compound & symmetry & functional & out-of-plane hole effective mass (⊥ ab) [m₀] & hole mass along the a-axis [m₀] & hole mass along the b-axis [m₀] \\
\hline
NiPd$_{2}$F$_{8}$ & C2/m, no. 12 & r2SCAN+U & 2.0 & 11 & 21 \\